HSE06 + a hydrogenic model with r2SCAN's band mass predicts that K_i in rhombohedral Bi2Se3 (R-3m, #166) (remark: a lower state may be missing; spin-orbit coupling matters here, and is left out; this method missed its lab check) has an E(+/0) - E_VBM of 0.84 eV and an E_CBM - E(+/0) of 0.00 eV.
optB88-vdW//rev-vdW-DF2 predicts that the reaction HCl* → Cl* + H* on Al/Co-terminated CoAl(110) precovered with 7.7 Cl per nm² (0.91 nm² cell) (remark: the same calculation in rev-vdW-DF2 missed its lab check on clean surfaces' barriers; the saddle is mainly another motion than the bond's breaking) has an activation barrier relative to the adsorbed reactant of 0.30 eV and a reverse activation energy relative to the separately adsorbed products of 1.48 eV.
r2SCAN-D4/SMD//B3LYP-D4 gives aqueous In-N scission with H3PO4 as the etching species (In(OH)2(H2O)-NHIn(OH)2(H2O) cluster for InN) (3 additional explicit H₂O, etchant at 1 mol L⁻¹, path starting with binding of the new group at the metal center) (remark: this method missed its lab check; the change with temperature is unreliable; the metal has fewer neighbors than in many solids, so may react far more easily than its film; the metal may hold too few waters; ωB97M-V's barriers on metals are below measured ones; forms with a further bridge, which can be much lower, were left out) a log10 k (Eyring, per bond, k in s⁻¹, 80 °C, 1 M etchant) of 1.8.
HSE06 on r2SCAN geometries gives an O atom (bonded to 2 In and 1 Ga; 2.78 Å from the defect) at an O vacancy with one H 2.0 Å away (charge -1; as H on metal; the missing O was bonded to 3 In; the metals nearest to the vacant site are In at 1.7 Å, In at 1.7 Å, In at 2.2 Å, Ga at 3.6 Å and Ga at 3.6 Å) in amorphous In-Ga-Zn-O (In:Ga:Zn = 3:1:2) (remark: such values missed their lab check; a learned potential made the glass; metals trap two of the electrons, and in HSE06 such forms are almost never as stable as charge +1) a ¹⁷O quadrupole coupling constant (C_Q) of 4.86 MHz.
PBEsol gives a foreign Co atom on the (100) crystal face of Cu (Fm-3m, #225) (stepped (9 -1 1) surface without reconstruction, 11.4 Å terraces, steps parallel to [011], one first-layer Cu at the bottom of the step replaced by Co every 7.6 Å along the step) (remark: converged only to about 0.04 eV) a work function change relative to the clean surface of 0.10 eV.
HSE06 predicts that the Zr_Ga-Be_Ga complex in beta-Ga2O3 (lowest-energy structure taken separately for each charge) (remark: not checked against measurements) has a V_rel (q = 0) of -0.8 Å^3, a dE_f/dε for biaxial strain in the (001) plane, tension positive, q = 0 of -1 meV/% and a strain coefficient of the formation energy for uniaxial stress along [100], tension positive, charge state q = 0 of -6 meV/%.
r2SCAN+rVV10 gives N,F-codoped polar orthorhombic ZrO2 (Pca2_1) with N on 1.56% and F on 1.56% of the anion sites (Zr32O62NF cell at zero stress, coherent polarization reversal in which polar layers become spacers and vice versa) a mean anion shift relative to the cation sublattice of 0.568 angstrom and a Z* of an anion averaged over its travel of -1.96 e.
HSE06 on r2SCAN geometries predicts that an O atom (bonded to 4 In at 2.18 to 2.38 Å) in indium gallium oxide (amorphous, 2 In per 1 Ga) (quenched sample no. 4, free of defects) (remark: such values missed their lab check; a learned potential made the glass) has a ¹⁷O quadrupole coupling constant (C_Q) of -3.26 MHz.
RPBE//rev-vdW-DF2 gives the reaction SiH2Cl2* → SiH2Cl* + Cl* on Si-terminated PtSi(011) (axes b < a < c) precovered with 3.8 CH2CHCH2 per nm² (1.58 nm² cell) (remark: not checked against measurements) a reaction energy with each species adsorbed separately of -0.34 eV.
optB86b-vdW gives monolayer GaSe-type AlS on a polar monolayer of CuInP2S6 (√3×√3 on 1×1 cells, rotated by 30°, the polar layer strained to fit, the polar layer's dipole towards GaSe-type AlS, which lies on its side with the Cu) (remark: not checked against measurements; this method probably binds layers somewhat too strongly) an interlayer binding energy of 20.93 meV Å⁻².
transition-state theory with Eckart tunneling on CCSD(T)//ωB97X-D3(BJ) (ωB97X-V for some structures) predicts that the reaction of W(NH2)F5 with NH3 to form W(NH2)2F4 and HF in the gas phase (remark: the same calculation in ωB97M-V missed its lab check on rates; its basis overbinds saddles with such heavy atoms, so the barrier is probably too low) has a log10 k at 100 °C (high-pressure limit, k in cm³ molecule⁻¹ s⁻¹) of -22.6, a log10 k at 200 °C (high-pressure limit, k in cm³ molecule⁻¹ s⁻¹) of -20.8, a log10 k at 300 °C (high-pressure limit, k in cm³ molecule⁻¹ s⁻¹) of -19.6 and a log10 k at 400 °C (high-pressure limit, k in cm³ molecule⁻¹ s⁻¹) of -18.7.
r2SCAN+rVV10//rev-vdW-DF2 gives the reaction Pt(CH2)(CH3)2(Cp)* → Pt(CH3)2(Cp)* + CH2* on Pt(111) (remark: the same calculation in rev-vdW-DF2 missed its lab check; an adsorbate's ring lies on the surface, and has nearly left its metal) an activation barrier relative to the adsorbed reactant of 0.23 eV.
HSE06 predicts that Hf_Al in ordered Ga0.75Al0.25P (P-43m, #215) (ordered alloy) (remark: this method missed its lab check) has a most positive stable charge of 1 e.
RPBE on rescaled rev-vdW-DF2 geometries gives a layer of atomic N on the Si/Ti-terminated C54-TiSi2(131) surface (axes a < b < c, 9.5 N atoms/nm²) (remark: the same calculation in rev-vdW-DF2 missed its lab check on pure metals; the layer reconstructs the surface, and other reconstructions may be lower) an average binding energy per N with μ_N = E(NH3, g) − (3/2) E(H2, g), negative if exothermic of 0.09 eV.
rev-vdW-DF2 gives the band of the symmetric C-H stretch of CH2 bonded to two C (one mode per cell) at the reacting site after the step O-H* + Ru(EtCp)2 → O-Ru(EtCp)* + EtCpH on hydroxylated α-Al2O3(0001) slab bearing 15.3 bridging OH per square nanometer of surface (1.4 nm² supercell) (remark: the product may have lower forms) an average length of the bonds undergoing the stretching vibration of 1.108 angstrom.
r2SCAN gives Ti substituting for Co at the coincidence interface of B20 CoSi(001) with O-terminated α-quartz SiO2(0001) (substituting for Co 1.3 Å from the interface plane, one solute atom per 1.54 nm², matched at 8:7 surface cells, rotated by 0°, SiO2 strained by 2.9% and 1.8%) (remark: not checked against measurements; an idealized interface, with no sites tried inside the SiO2; the partner has distorted; r2SCAN probably overstates its magnetism; the host has moments that may be an artifact; the interface was relaxed in a higher electronic state) a bulk-to-segregation-site energy difference for the solute, substitutional in bulk CoSi as reference (negative = exothermic segregation) of -2.59 eV.
LAK on r2SCAN geometries predicts that an O atom (bonded to 1 In, 1 Ga and 1 Zn; 2.61 Å from the defect) at interstitial H (charge -1; as H on metal; nearest metals In at 1.8 Å, Zn at 1.9 Å, Ga at 2.7 Å, Zn at 2.8 Å and In at 3.6 Å) in amorphous In-Ga-Zn oxide (In:Ga:Zn = 2:1:2) (remark: such values missed their lab check; a learned potential made the glass; usually not the lowest form at this charge; includes a lasting rearrangement of the glass) has a ¹⁷O quadrupole coupling constant (C_Q) of 5.68 MHz.
rev-vdW-DF2 predicts that the band of the up-and-down vibration of H bonded to three Ru (the lower in wavenumber of 2 such; one mode per cell) at the reacting site after the step SiH2* → SiH* + H* (earlier: SiH4 dissociates at its bond to H, then the fragment gives H to the face) on Ru(0001) (clean) (1.0 nm² supercell) (remark: such values missed their lab check in r2SCAN+rVV10; one H had left the Si atom beforehand, which the equation doesn't show; the product may have lower forms) has an ω_harm of 1130 cm^-1.
r2SCAN+rVV10 gives polar orthorhombic (Pca21) HfO2 with Y on 6.25% of the cation sites and W on 3.12% of the cation sites (fully relaxed, single Hf29Y2WO64 SQS) (remark: not checked against measurements) a Hill-averaged bulk modulus of 218 GPa and an arithmetic mean of the Voigt and Reuss shear moduli of 115 GPa.
HSE06 gives the Va_O-C_N complex in Si2N2O (Cmc21, #36) (lowest-energy structure taken separately for each charge) (remark: not checked against measurements) an E(+/0) - E_VBM of 1.93 eV, a pressure coefficient of ε(+1/0) − EV of -85 meV/GPa and a pressure coefficient of EC − ε(+1/0) of 142 meV/GPa.
r2SCAN gives a free-standing 2.99 nm thick (111) film of HfN (Fm-3m) (23 atomic layers, both faces Hf-terminated, 300 K, current along [10-1], by projection on atomic spheres) (remark: a slightly lower magnetic state may exist) a G_layer/G_total (ballistic, layer 7 from the top, Hf) of 5.9 %, a G_layer/G_total (ballistic, layer 8 from the top, N) of 1.5 %, a G_layer/G_total (ballistic, layer 9 from the top, Hf) of 6.7 %, a G_layer/G_total (ballistic, layer 10 from the top, N) of 1.5 %, a G_layer/G_total (ballistic, layer 11 from the top, Hf) of 6.5 % and a G_layer/G_total (ballistic, layer 12 from the top, N) of 1.5 %.
HISS gives a V_O defect in the vicinity of the interface between Al2O3 and the In-terminated (001) surface of InP (4.6 Å into the amorphous Al2O3 from interface 1, the upper cation-terminated (001) face of InP against Al2O3, at a site bonded to 3 Al) (remark: one site in one model; one charge is only metastable; a charge may be bound only by the small cell; a lower structure may be missing; the same calculation in HSE06 missed its lab check) a (+2/+1) charge transition level above the VBM of InP of 3.20 eV and a (+2/0) charge transition level above the VBM of InP of 3.13 eV.
r2SCAN+rVV10 predicts that a neutral N atom on Si's site in biaxially strained H-passivated Si(001)-2×1 (ε = −3.0%) (2.22 nm² surface cell) (remark: includes a rearrangement of the surface; its k-points omit Γ, so the gap may be too wide) has a highest occupied level of the slab (with N in the third atomic layer (between the dimer rows), relative to vacuum) of -4.89 eV, a lowest unoccupied level of the slab (with N in the third atomic layer (between the dimer rows), relative to vacuum) of -4.03 eV and a highest occupied level of the slab (with N in the third atomic layer (under a dimer row), relative to vacuum) of -4.86 eV.
RPBE predicts that Bi diffusion along the Σ11 symmetric tilt grain boundary of fcc Ir with boundary plane (113) and tilt axis [1-10] (remark: the same calculation in r2SCAN missed its lab check) has a ΔE_seg (reference: most stable solute site in bulk Ir, negative = segregation favored) of -1.00 eV.